Task: estimate the r2SCAN meta-GGA result for Li7Au2 (space group P-3m1) (elements: metals).
Answer: minimum anti-site pair energy 0.47 eV

Q: What does DFT (PBEsol) give for LiCa3YMg3S8 (space group R-3m)?
A: The modulus of rigidity (G) is 41 GPa and the elastic modulus is 102 GPa.

Task: estimate the r2SCAN meta-GGA result for Zr3TeO8 (space group P1).
Answer: calculated E_g (direct) 3.42 eV

Q: What does r²SCANh give for BeSiAs2 (space group Pna21)?
A: The mean atomic volume is 18.9 A^3/atom.

Q: What does r²SCAN+rVV10 give for Li6MgTe4 (space group Cmcm)?
A: The bulk modulus K is 26 GPa.

Q: What does a learned potential, on a structure that the potential relaxed and DFT didn't give for ScZr3N5 (space group Cm)?
A: The mean atomic volume of the structure optimised with a machine-learned potential and not with DFT is 12.98 A^3/atom, the formation energy from a machine-learning potential on its own relaxed structure without DFT relaxation is -1.766 eV per atom and the ΔE_MLIP vs. competing phases (MLIP-relaxed, not DFT-relaxed) is 29 meV per atom.

Task: estimate the r²SCAN+U result for Ba4Mn4MoO3(PO4)(P2O7)3 (space group P1).
Answer: mean atomic volume 13.6 A^3/atom

Task: estimate the r²SCAN+rVV10 result for Li3Al5Te8 (space group P1).
Answer: bulk modulus K 31 GPa

Q: What does r2SCAN meta-GGA give for O at infinite dilution in Lu3Ti13C8 (space group R-3m)?
A: The heat of solution of oxygen on the carbon sublattice is -8.09 eV, the enthalpy of solution of O substituting for C at the solubility limit is -1.65 eV and the volume change per O atom substituting for C is -4.4 Å³.

Q: What does r2SCAN meta-GGA give for a neutral oxygen vacancy (V_O) in Mg2HfTiO6 (space group R3) (O-rich conditions)?
A: The defect formation energy is 6.75 eV.

Q: What does r²SCAN+rVV10 give for InBrCl2 (space group C2/m)?
A: The electron effective mass m* is 0.48 m_e.

Task: estimate the r2SCAN meta-GGA result for the (011) surface of Ta4Rh9Pt7 (space group Pm).
Answer: surface energy per unit area 2.30 J/m2

Q: What does r2SCAN meta-GGA give for NaPa3P4 (space group R-3m)?
A: The bulk modulus K is 73 GPa.

Task: estimate the r2SCAN meta-GGA result for Sc2SiAs (space group I41/amd).
Answer: bulk modulus K 94 GPa

Task: estimate the HSE06 hybrid DFT result for Lu6Y5AgO18 (space group P-1).
Answer: calculated band gap E_g 1.96 eV

Q: What does the study of doping limits (r²SCAN, against HSE06's band edges) give for La2Zn2SbAsO2 (space group P2/m)?
A: The Fermi-level limit for hole doping, measured upward from the top of the valence band is -0.84 eV and the n-type doping limit below the conduction band minimum is 0.64 eV.

Q: What does r2SCAN meta-GGA give for Nb3Cu2Tl2 (space group P4/nmm)?
A: The mean atomic volume is 19.3 A^3/atom.

Q: What does r2SCAN meta-GGA give for the (101) facet of Cd3Sb2O6 (space group Pbam) (remark: perhaps lowered by a distortion)?
A: The surface energy per unit area is 0.48 J/m2.

Task: estimate the r2SCAN meta-GGA result for GdAg8CuHg14Ga8S32 (space group P-4).
Answer: heat of formation -0.49 eV per atom

Q: What does r2SCAN meta-GGA give for Co2AlSi3 (space group Pn-3m)?
A: The transport spin polarisation P_t (negative for minority spin) is 0.00 %, the smallest principal plasma frequency is 4.19 eV, the ħω_p (largest principal component) is 4.19 eV, the resistivity × mean free path (ρλ) is 14.7 10⁻¹⁶ Ω m², the best-axis ρλ product is 14.7 10⁻¹⁶ Ω m² and the resistivity–mean free path product along the least favorable axis is 14.7 10⁻¹⁶ Ω m².

Task: estimate the r2SCAN meta-GGA result for Pd2Cd2Al (space group I4/mmm).
Answer: net magnetization 0.00 μB/atom

Task: estimate the r²SCAN+rVV10 result for In4SbAsP2 (space group I-4).
Answer: net magnetization 0.00 μB/atom

Q: What does r²SCANh give for GdSn22TaO48 (space group Cmm2)?
A: The mean atomic volume is 12.1 A^3/atom.

Q: What does HSE06 hybrid DFT give for orthorhombic CsMgH3?
A: The calculated band gap E_g is 4.00 eV.

Task: estimate the r2SCAN meta-GGA result for Nb3As2S2 (space group P63/mmc).
Answer: mean atomic volume 18.6 A^3/atom

Task: estimate the r2SCAN meta-GGA result for Ca3Mg4Si4 (space group Immm).
Answer: bulk modulus K 55 GPa

Task: estimate the r2SCAN meta-GGA result for PbHf15O32 (space group P1).
Answer: mean atomic volume 11.6 A^3/atom

Task: estimate the HSE06 hybrid DFT result for RbK2PrV2O8 (space group P-3m1) (remark: 4f levels left out).
Answer: calculated band gap E_g 4.98 eV

Q: What does r²SCAN+rVV10 give for the (001) facet of CuCdZnTe3 (space group C2/m)?
A: The surface energy per unit area is 0.18 J/m2.

Q: What does r2SCAN meta-GGA give for Bi2SnS4 (space group R-3m)?
A: The modulus of rigidity (G) is 17 GPa and the elastic modulus is 41 GPa.

Task: estimate the HSE06 hybrid DFT result for SrHfSiO5 (space group C2/c).
Answer: mean atomic volume 13.4 A^3/atom

Task: estimate the r2SCAN meta-GGA result for UCu5 (space group F-43m).
Answer: heat of formation 0.02 eV per atom